compound, symmetry, system, functional, remark, result
the reaction Si2Cl6* → 2 SiCl3* on Si-terminated IrSi(011) (axes b < a < c), -, -, harmonic transition-state theory on optB88-vdW//rev-vdW-DF2, "the same calculation in rev-vdW-DF2 missed its lab check on barriers; only an estimate, as no saddle converged", "base-10 logarithm of the forward reaction rate constant in s⁻¹ at 200 °C 3.8; base-10 logarithm of the forward reaction rate constant in s⁻¹ at 300 °C 5.3; base-10 logarithm of the forward reaction rate constant in s⁻¹ at 400 °C 6.4; log10 of the reverse rate constant in s⁻¹ at 300 °C, per site at unit coverages -14.5; log10 of the fraction of gas-phase collisions with the surface that lead to reaction at 300 °C -5.7"
"amorphous multicomponent oxide with In, Ga and Zn cations in a mole ratio of 10:1:1", -, "O atom (bonded to 2 In and 1 Ga; 2.52 Å from the defect) at interstitial H (charge -1; as H on metal; nearest metals In at 1.9 Å, In at 2.0 Å, Ga at 2.8 Å, Ga at 3.0 Å and In at 3.1 Å)", LAK on r2SCAN geometries, such values missed their lab check; a learned potential made the glass; usually not the lowest form at this charge, ¹⁷O QCC (C_Q) 4.67 MHz
anatase TiO2, "I41/amd, #141", "Cl in an interstitial position, at the lowest point of the migration energy curve", DFT (PBEsol), a rival form or path lies close; not checked against measurements, "relaxation volume of the defect with charge +1, electron chemical potential at the VBM 12.3 Å^3; relaxation volume at charge +1, Fermi level at the bottom of the conduction band 11.1 Å^3"
CuAl2, "I4/mcm, #140", "bromine trapped by the aluminum vacancy, Br coordination: 6 Al + 4 Cu, incl. E_f of the Al vacancy, μ_Br from Br2(g), μ_Al from elemental Al", PBEsol on rescaled r2SCAN geometries, not checked against measurements, energy of solution ΔE_sol (ZPE not included) 1.68 eV; solution energy E_sol with r²SCAN ZPE 1.70 eV
Si-N bond-breaking reaction in wet etching of silicon nitride (modeled as a Si(OH)3-N(SiH3)2 cluster) by aqueous OH⁻ with N(CH3)4⁺, -, "3 additional explicit water molecules, 1 M preassociated etchant, associative pathway", ωB97M-V/SMD//B3LYP-D4, this method missed its lab check, "Gibbs free energy of the reactant complex relative to the separated reactants at 25 °C -20.9 kJ/mol; Gibbs free energy change at 25 °C from the separated reactants to transition state 1 (Si-O bond-forming step) 33.3 kJ/mol; Gibbs free energy of the intermediate (adduct) relative to the separated reactants at 25 °C 0.0 kJ/mol; ΔG(separated reactants → TS2) for Si–N bond cleavage with transfer of hydrogen at 25 °C 40.8 kJ/mol; G_rel of the product complex (25 °C, reference: infinitely separated reactants) -47.1 kJ/mol"
amorphous SiO2 with 4.1 OH per nm², -, "reaction O-H* + Ru(EtCp)(dmpd) → O-Ru(EtCp)* + Hdmpd (Ru(EtCp)(dmpd) = (2,4-dimethylpentadienyl)(ethylcyclopentadienyl)ruthenium) at a full inhibitor layer of (dimethylamino)trimethylsilane (bound by SiMe3(NMe2) + H* → SiC3H9* + C2H7N; 2.8 per nm²), less one molecule per cell,, 1.45 nm² cell", ωB97M-V//r2SCAN+rVV10, not checked against measurements; one patch of a glass that a learned potential made; the slab has a lower form; the top may be a constrained point on the way into the layer, "ΔE‡ relative to the separated reactants 0.88 eV; TS energy on the inhibited surface relative to that on the uninhibited surface, each at its best site 1.33 eV"
"BuPO3H2 adsorbed on amorphous Si2N2O with 1.7 NH2, 3.4 OH and 3.4 NH per nm²", -, "intact molecule, surface coverage 0.85 nm^-2", HSE06-D3//r2SCAN+rVV10, "not checked against measurements; one small patch, and a learned potential made the glass; the surface is metastable, as it has a lower form", adsorption energy E_ads (negative = exothermic) -1.65 eV
diamond cubic Si, -, "As–Zn defect pair (As_Si–Zn_Si), minimum-energy configuration at every charge state", DD-r2SCAN, -, (1-/0) CTL above the VBM 0.32 eV; pressure coefficient of the (0/-1) transition level relative to the valence band maximum -4 meV/GPa; d[EC − ε(0/-1)]/dP -13 meV/GPa